First-principles data

- trigonal CoPt2Cu2 (P-3m1), ε_[0001] = +1.2%, uniaxial: PET-OMat-S (machine-learned potential) volume per atom 13.5 Å³/atom